Calculated properties

| Compound | Space group | Case | Theory | Calculated band gap [eV] |
|---|---|---|---|---|
| S4 Se4 Ti1 Zr3 | P3m1, #156 | uniaxially strained by -0.5% along [1-100] | vdW-DF | 0.26 |
| Au2CdSiSeTe3 | P1 | - | DFT-PBEsol | 0.57 |